Calculated properties

Calculations on La6AgAu3 (Amm2) with r2SCAN+D3(BJ)-ATM yield a density of states within about 0.4 eV of the Fermi level of 0.977 states/eV per atom and an energy of mixing from La3Au2 and La3Ag2 in the I4/mmm structure of -1.448 meV/atom.
Calculations on Ni$_{6}$AuAg$_{3}$Sn$_{2}$ (No. 156) with rev-vdW-DF2 (remark: doubtful) yield a density of states within about 0.4 eV of the Fermi level of 0.879 states/eV per atom.